| Compound | Symmetry | Theory | Remark | Result |
|---|---|---|---|---|
| Sn<sub>6</sub>Rh<sub>4</sub>Y | I-42m | r²SCAN | - | ρλ product along the least favorable axis 31.9 ×10⁻¹⁶ Ω m² |
| FeAgNaF<sub>6</sub> | P4<sub>2</sub>nm | HSE | - | magnitude of the largest Fe magnetic moment within atomic spheres 4.07 Bohr magnetons; magnitude of the largest Ag magnetic moment within atomic spheres 0.63 Bohr magnetons |
| ordered W<sub>0.75</sub>Mo<sub>0.25</sub>Cr | P4/mmm | r²SCAN | metallic, and in good metals electrons carry most of the heat | B/G ratio 2.02; speed of sound (longitudinal) 5.95 km s⁻¹; sound velocity v<sub>T</sub> (shear mode) 3.25 km s⁻¹; v<sub>m</sub> 3.63 km s⁻¹; θ<sub>Debye</sub> 452 K; theoretical minimum κ<sub>L</sub> 1.2 W/(m·K) |
| GaNiCoMg | F-43m | r²SCAN | - | average Bader volume of Mg 4.9 Å^3; average Bader volume of Co 15.2 Å^3; average Bader volume of Ni 15.7 Å^3; average Bader volume of Ga 14.6 Å^3 |